Formula; Space group; Case; observed; Functional; Remark; Formation energy [eV per atom]
orthorhombic GeSb2Te4; Pbam; atomically thin sheet, 1L nanosheet; -; DFT-LDA; doubtful: it includes the strain energy of another functional's geometry; 0.12
Fe5Al8; I-43m; -; -; r2SCAN+rVV10; doubtful: it includes the strain energy of another functional's geometry; -0.19
tetragonal TiVO4 (titanium vanadium oxide); I4_1md; -; -; r²SCAN; -; -2.95
tetragonal BaMgZr2O6 (barium magnesium zirconium oxide); I-42m; -; -; HSE; -; -3.20
triclinic KNa2YBr5Cl; P1; -; -; r²SCAN; -; -2.14
Zr2Ti3C4N; Immm; -; -; r²SCAN; -; -1.21
orthorhombic CaH2F4; Fddd; -; -; GGA-PBEsol; -; -2.67
tetragonal CeTiGe (cerium titanium germanide); I4/mmm; -; -; GGA-PBEsol; -; -0.54
orthorhombic Ga5As3Se3; Pmm2; -; -; DFT-LDA; doubtful: it includes the strain energy of another functional's geometry; -0.40
monoclinic TaSn2SSe5; Cm; atomically thin sheet, 1L nanosheet; -; PET-OMat-S (machine-learned potential); doubtful: it includes the strain energy of another functional's geometry; -0.48
tetragonal intermetallic VPd7; I4/mmm; -; -; GGA-PBEsol; -; -0.18
tetragonal LiCuAg2ZrSe4; P-42m; -; -; GGA-PBEsol; -; -0.69
orthorhombic intermetallic Fe4GaAl3; Pmmm; -; -; GGA-PBEsol; -; -0.30
monoclinic Ga8Te5S3; Pm; -; -; N12; doubtful: it includes the strain energy of another functional's geometry; -0.41
AlSiO3; P-31m; -; -; GGA-PBEsol; -; -2.81
tetragonal intermetallic IrCo; I4_1/amd; -; -; PET-OMat-S (machine-learned potential); -; 0.00
rhombohedral intermetallic Sc4PtCu2Al; R-3m; -; -; PET-MAD-S 1.6 (machine-learned potential); -; -0.64
rhombohedral Sr4Te3 (strontium telluride); R-3m; -; -; PET-OMat-S (machine-learned potential); -; -1.44
trigonal SrRu2O6 (strontium ruthenium oxide); P-31m; -; -; r²SCAN; -; -1.58
Pb3S2Te; C2/c; -; -; MACE-MPA-0 (machine-learned potential); -; -0.47
monoclinic Sr2SbSnP; P2_1/m; -; -; r²SCAN; -; -0.94
orthorhombic YAgSe2 (yttrium silver selenide); P2_12_12_1; -; -; HSE; -; -1.44
trigonal InBi4Te7 (indium bismuth telluride); P-3m1; -; -; optB88-vdW; -; -0.26
MgScCu4; F-43m; -; -; AM05; -; -0.23
tetragonal intermetallic Nb5Mn4Ru; P4/mmm; -; -; r²SCAN; -; -0.06
monoclinic Ga2Al6N4Sb3As; Cm; -; -; GGA-PBEsol; -; -0.36
tetragonal MgAg2SnSe4 (magnesium silver tin selenide); I-42m; -; -; DFT-LDA; doubtful: it includes the strain energy of another functional's geometry; -0.40
monoclinic Bi2Se3O10; C2/c; -; -; N12; doubtful: it includes the strain energy of another functional's geometry; -0.99
orthorhombic intermetallic MoCo2; Cmcm; -; -; WC; doubtful: it includes the strain energy of another functional's geometry; 0.00
tetragonal Pd4As (palladium arsenide); P-42_1c; -; -; GGA-PBEsol; -; -0.30
rhombohedral Lu3InS6 (lutetium indium sulfide); R-3; -; -; r2SCAN+D3(BJ); doubtful: it includes the strain energy of another functional's geometry; -1.96
orthorhombic SeO2; Pmc2_1; -; SeO2 (P42/mbc): formation enthalpy = -230 kJ/mol (298 K); MACE-MPA-0+D3(BJ) (machine-learned potential); -; -0.92